Computed values

Task: estimate the RPBE result for Si at the Σ5 (210)[001] symmetric tilt grain boundary in bcc Mo (1.13 solute atoms per nm²) (remark: the same calculation in r2SCAN missed its lab check).
Answer: segregation energy from its most stable site in bulk Mo (negative if bound) (most stable site) -1.35 eV